Simulation summary

[r2SCAN on HSE06 geometries] wurtzite AlN (P63mc), Be on Al's site next to Hf on Al's site, charge -1, spin 1/2, about C1 symmetry, nucleus: Al with 4 N at 1.87 to 1.90 Å, 5.41 Å from the atom with the most spin (remark: the isotropic part lacks core polarization): isotropic hyperfine parameter a for ²⁷Al = 22.9 MHz, ²⁷Al anisotropic hyperfine constant b (A∥ = a + 2b) = 1.01 MHz